InGaZnO4 quenched into the amorphous state at 270 K ps⁻¹, O atom (bonded to 3 In and 1 Zn at 2.06 to 2.19 Å), pristine, quenched model 3 by r²SCAN with semicore states (remark: such values missed their lab check; a learned potential made the glass) → C_Q(¹⁷O) 3.31 MHz
a single Ir adatom on α-cristobalite SiO2(101) with 4.9 Si-H per nm², including any reaction with the surface by HSE06+D3(BJ)//r²SCAN+rVV10 (remark: the same calculation in r2SCAN+rVV10 missed its lab check; may include a change of the surface itself; it reacts with the surface, and a lower structure may well be missing) → binding energy relative to the free atom (positive = bound) 3.29 eV